{"compound": "(100)-oriented tetragonal Ta₂NbGe₂ surface", "space_group": "P4/mbm, no. 127", "system": "3.4 Å film", "method": "WC", "remark": "doubtful: it includes the strain energy of another functional's geometry", "specific surface energy [J m-2]": 2.4}
{"compound": "PdNF", "space_group": "P-1", "system": "neutral Pd vacancy, 36-atom cell", "method": "HSE06", "electronic DOS in a window of about ±0.4 eV centered on the Fermi energy [states/eV per atom]": 0.115}
{"compound": "Cs3Ag3As2", "space_group": "R-3m", "method": "PBEsol", "cell volume per atom [Å³/atom]": 32}
{"compound": "β-Y₂Si₂O₇", "system": "Cu_Si, 1 in 6", "method": "r2SCAN+D3(BJ)", "M_tot per cell [μ_B]": 3, "largest on-site spin moment [μ_B]": 1.135}
{"compound": "Ti3Ni4", "space_group": "R-3", "system": "La substituting for Ti, 1 in 12", "method": "r2SCAN+rVV10", "electronic DOS in a window of about ±0.4 eV centered on the Fermi energy [states/eV per atom]": 0.719}
{"compound": "YIrGa", "space_group": "Pnma", "method": "HSE03", "calculated band gap [eV]": 0.0}
{"compound": "(100)-oriented orthorhombic Ta₂Si surface", "space_group": "Pnma, no. 62", "system": "6.7 Å film", "method": "LDA", "electronic DOS in a window of about ±0.2 eV centered on the Fermi energy [states/eV per atom]": 0.827}
{"compound": "orthorhombic HfZr₆C₂N₅", "space_group": "Imm2, no. 44", "system": "O_N (site 4 of 5), 1 in 10", "method": "r2SCAN", "substitution energy E_sub [eV]": -1.6}
{"compound": "tetragonal ScFeSi", "space_group": "P4/nmm, no. 129", "method": "r2SCAN", "bulk modulus [GPa]": 125}
{"compound": "cubic K₂SBr₆", "space_group": "Fm-3m, no. 225", "method": "HSE06", "average electron effective mass [m₀]": 0.36}
{"compound": "(001)-oriented B20 PdGa surface", "system": "14.6 Å film", "method": "HSE06", "work function φ [eV]": 4.4}
{"compound": "(110)-oriented tetragonal Co₅CuGa₄ surface", "space_group": "P4/mmm, no. 123", "system": "4.0 Å film", "method": "r2SCAN", "remark": "doubtful", "work function φ [eV]": 4.6}
{"compound": "C40 NbSi2", "space_group": "P6222", "system": "(0001) surface, 13.1 Å film", "method": "PBEsol", "specific surface energy [J m-2]": 2.5}
{"compound": "orthorhombic Cu₂CdSiS₂Se₂", "space_group": "Fmm2, no. 42", "system": "Cl_Se, 1 in 8", "method": "LDA", "calculated largest Eg near the Fermi energy [eV]": 0.448, "calculated electronic gap between occupied and empty levels [eV]": 0.000}
{"compound": "LiPdH", "space_group": "P4/mmm", "method": "PBEsol", "electronic DOS in a window of about ±0.4 eV centered on the Fermi energy [states/eV per atom]": 0.142}
{"compound": "Li2O", "space_group": "P42/mnm", "system": "(001) surface, 9.2 Å film", "method": "HISS", "EA [eV]": 1.2}